At the GGA-PBE level, Si2GeN4 (space group P21/m) (+2% uniaxial strain along [100]) shows a hole mass (harmonic mean over directions) of 1.129 m_e. At the GGA-PBEsol level, monoclinic Al$_{2}$Ga$_{2}$P$_{2}$AsSb (space group Cm, #8) (biaxially strained by -1.5% in the (100) plane) shows a hole mass (harmonic mean over directions) of 0.195 m_e, an energy relative to the unstrained cell of 5.363 meV/atom and a mean in-plane stress, positive in tension of -2.482 GPa. At the GGA-PBEsol level, monoclinic WMoO$_{6}$ (space group P2$_{1}$, #4) (remark: doubtful) shows a hole mass (harmonic mean over directions) of 1.694 m_e. According to GGA-PBEsol, monoclinic Al$_{2}$PAs (space group Cc, #9) has a hole mass (harmonic mean over directions) of 0.314 m_e and an energy relative to the Cm order of 0.000 meV/atom. According to mBJ, AlN (space group P63/mmc) (at 1.5 GPa) has a hole mass (harmonic mean over directions) of 2.177 m_e. According to GGA-PBEsol, tetragonal PTO (space group P4mm, #99) (+1.6% equibiaxial strain in (110), other strain components zero) has a hole mass (harmonic mean over directions) of 0.516 m_e, an energy relative to the unstrained cell of 4.270 meV/atom and a mean in-plane stress, positive in tension of 3.330 GPa. According to r²SCAN, monoclinic YScTa$_{2}$O$_{8}$ (space group P2, #3) (remark: doubtful) has a hole mass (harmonic mean over directions) of 2.626 m_e. At the PBE+D3(BJ) level, trigonal Hf$_{3}$Zr$_{2}$S$_{10}$ (space group P$\bar{3}$m1, #164) shows a hole mass (harmonic mean over directions) of 0.644 m_e. At the DFT-LDA level, monoclinic MgCd$_{5}$Se$_{5}$Te (space group Cm, #8) shows a hole mass (harmonic mean over directions) of 0.171 m_e. At the GGA-PBEsol level, tetragonal CSiO$_{4}$ (space group I4$_{1}$md, #109) (uniaxially strained by -2.4% along [110]) shows a hole mass (harmonic mean over directions) of 1.908 m_e, an energy relative to the unstrained cell of 1.694 meV/atom and a uniaxial stress, positive in tension of -2.064 GPa. According to GGA-PBE, monoclinic Y$_{2}$HfTiO$_{7}$ (space group Cm, #8) (biaxially strained by -3% in the (010) plane) has a hole mass (harmonic mean over directions) of 1.424 m_e, an energy relative to the unstrained cell of 14.67 meV/atom and a mean in-plane stress, positive in tension of -4.924 GPa. According to GGA-PBEsol, rhombohedral MgB$_{2}$ZrO$_{6}$ (space group R$\bar{3}$, #148) (biaxially strained by -1.5% in the (0001) plane) has a hole mass (harmonic mean over directions) of 2.286 m_e, an energy relative to the unstrained cell of 4.989 meV/atom and a mean in-plane stress, positive in tension of -5.157 GPa. According to GGA-PBE, tetragonal Y$_{2}$O$_{2}$Te (yttrium oxytelluride) (space group I4/mmm, #139) (+2% equibiaxial strain in (001), other strain components zero) has a hole mass (harmonic mean over directions) of 0.433 m_e. According to AM05, cubic Na$_{2}$Mg$_{3}$Te$_{4}$ (space group P$\bar{4}$3m, #215) has a hole mass (harmonic mean over directions) of 0.547 m_e, a shear modulus (Hill average) of 7.69 GPa, a Young's modulus (Hill average) of 20.89 GPa, an elastic constant C11 of 36.15 GPa and an elastic constant C12 of 18.54 GPa. At the DFT-LDA level, orthorhombic Bi$_{2}$FeAlO$_{6}$ (space group Pmm2, #25) (remark: not the ground state; doubtful) shows a hole mass (harmonic mean over directions) of 5.785 m_e. According to DFT-LDA, triclinic SnSiGeO$_{6}$ (space group P1, #1) (+2.4% equibiaxial strain in (010), other strain components zero) has a hole mass (harmonic mean over directions) of 3.653 m_e. At the r²SCAN level, LaBi2O4Cl (space group P4/mmm) (+2.25% shear strain between [110] and [001]) shows a hole mass (harmonic mean over directions) of 1.048 m_e, an energy relative to the unstrained cell of 0.372 meV/atom and a shear stress of 0.301 GPa. At the r²SCAN level, monoclinic MgCd$_{2}$Se$_{3}$ (space group P2$_{1}$, #4) (uniaxially strained by -1% along [010]) shows a hole mass (harmonic mean over directions) of 0.422 m_e, an energy relative to the unstrained cell of 0.379 meV/atom and a uniaxial stress, positive in tension of -0.430 GPa. At the r²SCAN level, tetragonal Al$_{4}$PAs$_{3}$ (space group I$\bar{4}$2m, #121) shows a hole mass (harmonic mean over directions) of 0.291 m_e. According to GGA-PBE, rhombohedral CdZnSn$_{2}$O$_{6}$ (space group R3, #146) (biaxially strained by -0.8% in the (0001) plane) has a hole mass (harmonic mean over directions) of 2.603 m_e, an energy relative to the unstrained cell of 1.677 meV/atom and a mean in-plane stress, positive in tension of -2.462 GPa. At the r²SCAN level, orthorhombic HfGe$_{2}$SiO$_{8}$ (space group Imm2, #44) (at a pressure of 4 GPa) shows a hole mass (harmonic mean over directions) of 1.492 m_e. According to PBE+U, TiSiN2O (space group P21) (remark: doubtful) has a hole mass (harmonic mean over directions) of 2.515 m_e. According to r²SCAN, orthorhombic Zr$_{2}$TiSiO$_{8}$ (space group Cmmm, #65) (uniaxially strained by -1% along [100]) has a hole mass (harmonic mean over directions) of 1.946 m_e, an energy relative to the unstrained cell of 1.308 meV/atom and a uniaxial stress, positive in tension of -3.850 GPa. According to GGA-PBEsol, CaLa2TiO6 (space group P21/c) (+1.5% uniaxial strain along [010], other dimensions held) (remark: doubtful) has a hole mass (harmonic mean over directions) of 2.801 m_e. According to SCAN, trigonal GaBN$_{2}$ (space group P3m1, #156) has a hole mass (harmonic mean over directions) of 0.671 m_e. At the GGA-PBE level, PbAs2S4 (space group Pnma) (at 8 GPa) shows a hole mass (harmonic mean over directions) of 0.540 m_e. At the PBE+D3 level, monoclinic KAu$_{3}$S$_{2}$ (space group C2/m, #12) (biaxially strained by -0.75% in the (001) plane) (remark: doubtful) shows a hole mass (harmonic mean over directions) of 1.872 m_e. According to GGA-PBE, PbSnO2 (space group P4mm) has a hole mass (harmonic mean over directions) of 1.781 m_e. According to DFT-LDA, RbO (space group Immm) has a hole mass (harmonic mean over directions) of 2.168 m_e. At the WC level, monoclinic MgCdZn$_{2}$Si$_{2}$O$_{8}$ (space group C2, #5) (remark: doubtful) shows a hole mass (harmonic mean over directions) of 3.024 m_e. According to GGA-PBEsol, monoclinic SnZn$_{3}$O$_{4}$ (space group Cm, #8) (remark: doubtful) has a hole mass (harmonic mean over directions) of 1.493 m_e. According to DFT-LDA, MgSnO2 (space group P4/nmm) has a hole mass (harmonic mean over directions) of 0.669 m_e.